Computed values

CsPbSb in P3m1 (temperature: 600, bands: hse06, carriers: holes, doping: 19) was studied in derived from strained cells' stresses (r²SCAN), where its speed of longitudinal sound equals 2.4 km/s.